tetragonal La5InTe4 (I4/m, #87), neutral v_La (next to 1 In and 5 Te), 30-atom supercell, elemental reference states | MACE-MPA-0 (machine-learned potential) | formation energy: 2.20 eV
Ba2SeTe (Pmmn), S substituting for Se, 1 in 8 | DFT-r2SCAN | computed widest gap near the Fermi level: 2.040 eV | computed gap between filled and empty levels: 2.040 eV
tetragonal WPd2Ag(1 1 0) slab (P4/mmm, #123), slab thickness = 7.9 Å | HSE12s | density of states within about 0.2 eV of the Fermi level: 0.433 states/eV per atom
tetragonal SnSe (I4/m, #87), Bi_Sn, on 1 of 12 sublattice sites | DFT-HSE06 (remark: doubtful: it includes the strain energy of another functional's geometry) | substitution energy: 1.15 eV
monoclinic Ag4Cu(0 0 1) slab (C2/c, #15), slab thickness = 9.2 Å | PET-MAD-S 1.6 (machine-learned potential) | surface energy: 0.97 J/m2
SrRu2GeAs (I4mm), (100) surface, 4.2 Å film | DFT-r2SCAN | mean distance to the nearest neighbour: 2.553 Å | distance between the film's outermost nuclei: 2.627 Å | shortest distance between two atoms: 2.421 Å
monoclinic SnGe(1 0 0) slab (P2_1, #4), 12.6 Å thick hydrogen-passivated film | r2SCAN+D3(BJ)-ATM | surface energy relative to the bulk and H2 molecules: 0.546 J/m²
monoclinic Mg4CuIn(1 0 0) slab (C2/c, #15), slab thickness = 7.6 Å | WC | density of states within about 0.2 eV of the Fermi level: 0.516 states/eV per atom